cubic calcium fluoride, Er on the Ca site (Er_{Ca})
functional: r2SCAN
unpaired electron count excluding 4f shells at charge +1: 0.0
unpaired electron count excluding 4f shells at charge 0: 1